Computed values

Task: estimate the DFT (r2SCAN) result for cobalt thallium nitride (Co3TlN) (Pm-3m) (ferromagnetically ordered).
Answer: DOS near EF (about ±0.4 eV) 0.494 states/eV per atom, degree of spin polarisation around EF -45.88 % and largest local spin magnetic moment μ_spin 1.167 μB

Task: estimate the DFT (PBE) result for Mo3WSi8 (Immm).
Answer: DOS near EF (about ±0.4 eV) 0.126 states/eV per atom

Task: estimate the AM05 result for tungsten molybdenum nitride (WMo3N4) (P63mc).
Answer: DOS near EF (about ±0.4 eV) 0.398 states/eV per atom

Q: What does DFT-LDA give for tantalum indium tin sulfide (Ta2InSnS4) (P-6m2) (uniaxial ε_[0001] = +1.5%, ε⊥ = 0)?
A: The DOS near EF (about ±0.4 eV) is 0.355 states/eV per atom.

Task: estimate the DFT-LDA result for HfVSe4 (Pc) (+0.75% biaxial strain in the (001) plane).
Answer: DOS near EF (about ±0.4 eV) 0.452 states/eV per atom, degree of spin polarisation around EF 69.70 % and largest local spin magnetic moment μ_spin 1.390 μB

Task: estimate the DFT (PBE) result for HfMo2N3 (C2/m) (C2/m order with 33% unlike pairs).
Answer: DOS near EF (about ±0.4 eV) 0.369 states/eV per atom

Task: estimate the DFT (PBE) result for MnCd3 (P4/mmm) (+2.25% shear strain between [100] and [001]).
Answer: DOS near EF (about ±0.4 eV) 0.520 states/eV per atom, largest local spin magnetic moment μ_spin 3.691 μB, energy relative to the unstrained structure 1.057 meV atom⁻¹ and shear stress τ 0.749 GPa

Task: estimate the DFT (PBE) result for L12 Fe3Pd (Pm-3m) (ferromagnetically ordered).
Answer: DOS near EF (about ±0.4 eV) 1.078 states/eV per atom, degree of spin polarisation around EF -67.26 % and largest local spin magnetic moment μ_spin 2.741 μB